Calculations on a vacancy of O next to interstitial H in alpha-Al2O3 (R-3c) (charge 0, spin 1/2, about C1 symmetry, nucleus: Al with 5 O at 1.85 to 2.07 Å, 2.72 Å from the atom with the most spin) with r²SCAN on HSE06 geometries (remark: this charge is never the stable one; the isotropic part lacks core polarization) yield an a_iso(²⁷Al) of 321 MHz and a ²⁷Al dipolar hyperfine coupling b (A∥ = a_iso + 2b) of 17.2 MHz. Calculations on H_i-V_N in 2H-aluminum nitride (charge -1, spin 1/2, about C1 symmetry, nucleus: Al with 4 N at 1.87 to 1.89 Å, 3.08 Å from the atom with the most spin) with r²SCAN on HSE06 geometries (remark: the isotropic part lacks core polarization) yield an a_iso(²⁷Al) of 22.0 MHz and a ²⁷Al dipolar hyperfine coupling b (A∥ = a_iso + 2b) of 1.84 MHz.